Simulation summary

Compound & System & Functional & Result \\
\hline
gas-phase reaction WF6 + cyclo[NHSiH2NHSiH2] → W(NHSiH2NHSiH2F)F5 & second reactant: a molecular model of a silazane ring of two Si; surface modeled: silicon nitride & ωB97X-D3(BJ) & W-F distance (broken bond, in the product) 5.97 Å; W-F Mayer bond order (broken bond, in the product) 0.00; W-N distance (new bond in the product) 1.92 Å; W-N Mayer bond order (new bond in the product) 1.33; Si-F distance (new bond in the product) 1.60 Å; Si-F Mayer bond order (new bond in the product) 1.10 \\
gaseous WF3Cl3 & - & PBE0-D3(BJ) & W-F distance (centre to ligand) 1.838 Å; shortest W-Cl distance (centre to ligand) 2.263 Å; longest W-Cl distance (centre to ligand) 2.273 Å; intrinsic atomic orbital charge on the central W 1.92 e; Bader charge on the central W 3.10 e \\
the transition state of the gas-phase protolysis WF6 + H2O2 → W(OOH)F5 + HF & singlet path & ωB97X-D3(BJ) & W-F distance (breaking bond) 2.25 Å; W-F Mayer bond order (breaking bond) 0.40; H-O distance (breaking bond) 1.37 Å; H-O Mayer bond order (breaking bond) 0.28; W-O distance (forming bond) 2.08 Å; W-O Mayer bond order (forming bond) 0.81 \\